Compound; System; Theory; Remark; Result
aqueous conversion of [Ru(C3H2O4)2(H2O)2]²⁻ (octahedral, singlet, ligand bound by 4 carboxyl O) to [Ru(C3H2O4)2(H2O)3]²⁻ (octahedral, singlet, ligand bound by 3 carboxyl O); "balanced by liquid water; ligand, in any protonation state: malonate"; LC-ωPBE-D3(BJ)/SMD//B3LYP-D4 with no outer waters; not checked against measurements; Gibbs energy change under standard-state conditions at 25 °C 16.9 kJ mol⁻¹
glassy As2Se3; reaction As-Se + HF → As-F + H-Se of one molecule with one As-Se bond, at one 2.4 Å bond picked as typical, with the attacked As bonded to 3 Se, and the leaving Se to 2 As at an angle of 100° to the bond; PBE0-D3(BJ) on r²SCAN+rVV10 geometries; "barely checked against measurements; a learned potential made the glass; probably about 0.2 eV too low, to judge by coupled cluster on molecules; the highest of 2 saddles"; "transition-state energy relative to the gas-phase molecule and pristine glass 1.26 eV; activation energy relative to the molecule's lowest-energy state next to the bond 1.61 eV"
SiCl3OH* dissociation into SiCl2OH* and Cl* on Si-terminated Mo3Si(110) with 11.8 preadsorbed O atoms per nm²; 1.35 nm² cell; r²SCAN+rVV10//rev-vdW-DF2; "the same calculation in rev-vdW-DF2 missed its lab check on clean surfaces' barriers; the layer has a lower arrangement that the search missed; the surface itself rearranges"; transition-state energy relative to the gas-phase reactant 0.26 eV
NH2/OH/NH-terminated a-Si2N2O (1.7, 3.4 and 3.4 groups/nm², respectively); etch step (*NH)2(*O)Si(OH) + HF(g) + HF(g) → (*NH)2SiF(OH) + *OH + HF(g) (HF breaking the Si-O back bond, with a second HF as the proton's relay), at the Si that starts bonded to O at 1.62, O at 1.66, N at 1.70 and N at 1.73 Å, whose 1.66 Å bond breaks, 1.18 nm² cell; RPBE//r²SCAN+rVV10; "r2SCAN+rVV10 missed its lab check on barriers; a higher saddle may lie on the way; a lower path may exist; its edge-sharing tetrahedra may be unusually reactive; one patch of a glass that a learned potential made; one site of one small amorphous model; the surface is metastable, as it has a lower form"; "barrier height ΔE‡ above the adsorbed pre-reaction complex 2.99 eV; transition-state energy relative to the separated reactants 1.86 eV; backward barrier from the surface-bound products 2.47 eV"